Computed values

formula & symmetry & functional & result \\
\hline
GaAl₂Zr & #123 & GGA-PBEsol & formation energy from the elements -0.49 eV/atom \\
GaRh₂Ti & #139 & r2SCAN meta-GGA & electronic density of states near the Fermi level (within about 0.2 eV) 0.289 states/eV per atom; average Fermi velocity 6.033 10⁵ m/s; c-axis unscreened plasma energy 7.564 eV; orientation-averaged ρλ product 15.42 10⁻¹⁶ Ω m²; product of resistivity and electron mean free path along the c direction 5.534 10⁻¹⁶ Ω m² \\